Simulation summary

* Li2CuSbS4 (Pc, No. 7), biaxially strained by +1% in the (001) plane: DFT (LDA) calculated band gap 0.87 eV